DFT results

Formula; Space group; System; Functional; Remark; Result
HoAuSn(110) (F-43m) with a LaRh(010) (Cmcm) overlayer; -; -; r²SCAN+rVV10; -; "shortest film–substrate distance 2.83 angstrom; interface dipole -1.24 eV"
NiSi₂(110) (Fm-3m) with a LaZn(110) (Pm-3m) overlayer, fit 2; -; -; r²SCAN+rVV10; -; "work of separation 2.44 J m-2; shortest film–substrate distance 2.49 angstrom; contact potential difference Φ(LaZn) − Φ(NiSi₂) -1.56 eV"
MoN(11-20) (P6₃mc) with a TaS₂(0001) (P6₃/mmc) overlayer; -; -; r²SCAN+rVV10; -; "work of separation 1.75 J m-2; shortest film–substrate distance 2.40 angstrom; contact potential difference Φ(TaS₂) − Φ(MoN) 1.98 eV"
CuPt-ordered GaAs₀.₅P₀.₅; R3m; (01-18) surface plane; r²SCAN+rVV10; -; E_surf 0.9 J m-2
Al₂O₃(0001) (R-3c)/MgPdF₆(0001) (R-3) interface, fit 2; -; -; r²SCAN+rVV10 with HSE06 band edges; -; "valence-band offset (Al₂O₃ minus MgPdF₆) 2.16 eV; conduction-band offset (Al₂O₃ minus MgPdF₆) 6.12 eV"
Ca₂SnO₄(101) (Pbam) with a NdSb(100) (Fm-3m) overlayer; -; -; r²SCAN+rVV10; -; "shortest film–substrate distance 2.27 angstrom; interface dipole 1.36 eV"
interface of In₀.₇₅Al₀.₂₅As₀.₅₆₂₅P₀.₄₃₇₅ with InAlAs (In fraction 0.5625) (substrate: InP(001)); -; -; HSE06 with spin–orbit coupling; -; "conduction-band offset (In₀.₅₆₂₅Al₀.₄₃₇₅As minus In₀.₇₅Al₀.₂₅As₀.₅₆₂₅P₀.₄₃₇₅) 0.0621 eV; valence-band offset (In₀.₇₅Al₀.₂₅As₀.₅₆₂₅P₀.₄₃₇₅ minus In₀.₅₆₂₅Al₀.₄₃₇₅As) -0.0744 eV; calculated band gap Eg of In₀.₇₅Al₀.₂₅As₀.₅₆₂₅P₀.₄₃₇₅ 1.31 eV; calculated band gap Eg of In₀.₅₆₂₅Al₀.₄₃₇₅As 1.29 eV"
Mg2ZnS3; Cmc21; -; r²SCAN+rVV10; -; magnetic moment 0.0 μ_B/atom
CaF₂(111) (Fm-3m) with a LaZn₅(10-10) (P6/mmm) overlayer; -; -; r²SCAN+rVV10; this method failed a lab check: work of separation; work of separation 0.523 J m-2
Be₂MgTe₃; Cmc2₁; -; G₀W₀@r²SCAN (with r²SCAN's spin-orbit coupling added); -; "calculated minimum direct band gap (G0W0+SOC) 3.70 eV; calculated offset of the smallest direct gap above the band gap in G0W0 with SOC 0.19 eV"
CoF₂(100) (P4₂/mnm) with an Ag₂SiO₃(010) (P2₁2₁2₁) overlayer; -; -; r²SCAN+rVV10; -; "work of separation 0.715 J m-2; shortest film–substrate distance 1.88 angstrom; interface dipole -0.320 eV"
TaN(100) (Fm-3m) with a Co₂MnSn(100) (Fm-3m) overlayer; -; -; r²SCAN+rVV10; -; "work of separation 5.05 J m-2; shortest film–substrate distance 1.96 angstrom; contact potential difference Φ(Co₂MnSn) − Φ(TaN) 1.22 eV"